Calculations on a neutral molybdenum monovacancy (V(Mo)) in tetragonal Mo1 O6 Sc2 (P4_2/mnm) (36 atoms per supercell) with SOGGA (remark: doubtful: the moment doesn't fit the electron count, so bands are partly filled on this k-mesh) yield a net spin moment of the cell of 0.667 μB and a largest spin moment on one atom of 0.280 μB.